* tantalum pentoxide in No. 59, -1.2% (001) biaxial strain: PBEsol distance from Ta to its farthest first-shell neighbor 2.171 Å, out-of-plane strain normal to (001) 0.728 %